When the (110) surface of CrRh4 (I4/m) (12.6 Å film) is calculated with DFT-PBEsol, the average distance from each atom to its closest neighbor is 2.567 Å, the distance between the top and bottom atomic planes of the slab is 11.43 Å and the minimum nearest-neighbour distance is 2.512 Å.

We ran DFT-PBEsol on Sr2Pt2Al3GaSi2 (C2, No. 5) and found that its near-Fermi-level density of states (DOS, window half-width ≈ 0.4 eV) is 0.365 states/eV per atom and its E_mix (ref. SrPtAl2Si and SrPtGa2Si, both I4mm) is 2.983 meV/atom.

When a neutral Hf-on-Rh antisite defect in Hf3Rh2Al3 (P-62m, No. 189) (simulation box of 24 atoms) is calculated with DFT (LDA), the near-Fermi-level density of states (DOS, window half-width ≈ 0.4 eV) is 0.579 states/eV per atom.

When the (100) surface of CaPdAlSi2 (I-4m2) (4.1 Å film) is calculated with DFT-r2SCAN, the vacuum work function is 3.9 eV.

We ran DFT-PBEsol on Ti substituting for Ru in RuTlF6 (R-3, No. 148) (1 out of 4) and found that its ΔE_sub is -6.7 eV.

When Cu substituting for Cr in Mo7Cr (R-3m, No. 166) (1 out of 4) is calculated with HSE03, the near-Fermi-level density of states (DOS, window half-width ≈ 0.4 eV) is 0.514 states/eV per atom.

When the Ta2Nb(100) surface (I4/mmm, No. 139) (d_slab = 6.6 Å) is calculated with DFT-PBEsol, the vacuum work function is 4.1 eV.

We ran DFT-PBEsol on Ba3CaTeSe3 (Amm2, No. 38) (remark: doubtful) and found that its electron effective mass m* is 0.39 mₑ.

When Bi substituting for Sn in Cr3Si-type Mo3Sn (1 out of 8) is calculated with DFT (LDA), the near-Fermi-level density of states (DOS, window half-width ≈ 0.4 eV) is 0.603 states/eV per atom.

When a thin film exposing the (001) face of PtNi2 (thickness ≈ 11 Å, Cu substituted for the outermost Ni) is calculated with HSE12s, the calculated band-gap energy is 0.0 eV.

We ran DFT-PBEsol on a neutral Cu-on-Pd antisite defect in Sc4Pt2PdCu (R-3m, No. 166) (simulation box of 32 atoms) and found that its near-Fermi-level density of states (DOS, window half-width ≈ 0.4 eV) is 0.671 states/eV per atom.

We ran DFT (LDA) on a neutral missing Cd atom in CdGa2SiO6 (P-3m1, No. 164) (relative to the pure elements, supercell of 40 atoms) (remark: doubtful: it includes the strain energy of another functional's geometry) and found that its defect formation energy is 4.3 eV.

We ran vdW-DF2 on As substituting for Ti in δ′-dititanium nitride (1 out of 20) (remark: doubtful: it includes the strain energy of another functional's geometry) and found that its ΔE_sub is 3.1 eV.

When the (100) surface of Na4InBr5 (I4/m) (9.6 Å film) is calculated with DFT-HSE06, the calculated minimum direct band gap is 3.989 eV.

We ran optB86b-vdW on the Hf3Ti3Ge2Si(10-10) surface (P-62m, No. 189) (d_slab = 18.1 Å) and found that its vacuum work function is 3.9 eV.

We ran DFT-HSE06 on In substituting for Zn in Ni6Zn2N (P4/mmm) (1 in 8) and found that its near-Fermi-level density of states (DOS, window half-width ≈ 0.4 eV) is 0.410 states/eV per atom.

When a thin film exposing the (0001) face of Sc3Zr (thickness ≈ 8 Å, Lu substituted for the outermost Sc) is calculated with DFT-HSE06, the near-Fermi-level density of states (DOS, window half-width ≈ 0.2 eV) is 1.014 states/eV per atom.

We ran DFT-r2SCAN on a neutral missing Ti atom (next to 6 N) in Ti4NbCN4 (I4/mmm, No. 139) (simulation box of 50 atoms) and found that its near-Fermi-level density of states (DOS, window half-width ≈ 0.4 eV) is 0.363 states/eV per atom.

When Ruddlesden-Popper K3Cu2F7 is calculated with PBEsol+DMFT, the largest long-lived d-shell local moment in the paramagnetic state is 0.957 Bohr magnetons and the largest instantaneous d-shell moment m_inst is 0.979 Bohr magnetons.

We ran MS0 on Ni5GaSe2 (I4/mmm) (remark: doubtful: it includes the strain energy of another functional's geometry) and found that its E_f is -0.3 eV per atom.

When the Ta2Pd4Au3(100) surface (C2/m, No. 12) (d_slab = 8.4 Å) is calculated with DFT-r2SCAN, the vacuum work function is 4.1 eV.

When Ba4Cu4P2SbAs (Imm2, No. 44) is calculated with DFT-r2SCAN (remark: doubtful: it includes the strain energy of another functional's geometry), the E_f is -0.9 eV per atom.

When the MgZn3SSe3(11-20) surface (P3m1, No. 156) (d_slab = 7.9 Å) is calculated with DFT-r2SCAN, the calculated minimum direct band gap is 2.949 eV.

When Ba4ZnAg2Al (Pmm2) is calculated with DFT-r2SCAN, the E_f is -0.2 eV per atom.